| Crystal | Symmetry | System | Theory | Total magnetization of the cell [μ_B] | Maximum local spin moment [μ_B] |
|---|---|---|---|---|---|
| VS2N3Cl2 | #2 | neutral point defect Vac_N (next to 1 S and 1 V), 32-atom cell | SCAN+rVV10 | 1 | 1.164 |
| 4H-SiC | - | point defect Nb_Si (site 1 of 2), 1 in 16 | TASK | 1 | 0.689 |